First-principles data

pristine copper (111) substrate, surface Cu atom (bonded to 9 Cu, and to Cl of the adsorbate; 0.1 Å above the adsorbate-free surface's top heavy atom; one of 4 alike) beside reacted SiCl4 (split into Cl3Si (on Cu) and Cl (on Cu)), adsorbed at a surface density of 1.14 × 10¹⁴ per cm² by PBEsol ΔSCF on r2SCAN+rVV10 geometries (remark: its lab check passed, but had no case like this; other products may be lower) => Cu 2p3/2 core-level binding energy relative to EF (calibrated against one experimental peak) 932.55 eV, ΔEB(Cu 2p3/2) relative to the substrate line -0.26 eV